compound; symmetry; case; functional; remark; result
ZrTiSe4; P-3m1; 1 + 1 superlattice; revPBE; -; theoretical E_gap 0.00 eV
Cd3ZnTe2Se2; Pm; -; PBEsol; -; ΔEf -0.47 eV per atom
MnCoRu2O6; R3; 1 + 1 superlattice; PBE; "not the ground state; doubtful"; magnetization M 0.43 μB/atom
Sr2ZnMoO6; Fm-3m; -; LDA; -; "cell length a 7.817 Å; density 6.015 g/cm3; mean nearest-neighbour distance 2.079 Å; average nearest-neighbor distance around Sr (CN = 12) 2.764 Å"
MoSTe; -; 2D slab, two layers, parallel, Te over a hollow; HSE06; doubtful; ionization energy 6.22 eV
tungsten disulfide (WS2); -; 2D slab, two layers, parallel, S over W; HSE06@PBE; doubtful; electron affinity 3.58 eV
otavite (CdCO3); R-3c; -; PBEsol; -; harmonic mean of the directional hole effective masses 1.615 m_0
Hf3Ta3Ti2; Pmmm; 1 + 1 superlattice; rSCAN; -; magnetization M 0.30 μB/atom